Calculated properties

RPBE run on Ti-for-Si substitution at the Σ3 (112)[1-10] STGB of fluorite-structured CoSi2, 0.96 solute atoms per nm² (remark: not checked against measurements) finished: segregation energy at the most favourable site relative to the corresponding bulk CoSi2 site, negative if bound = -0.61 eV